Simulation summary

Formula & Symmetry & System & Method & Surface energy γ [J m-2] \\
\hline
VNiGe & Pnma & (101) facet, treated as non-magnetic & PBEsol & 2.31 \\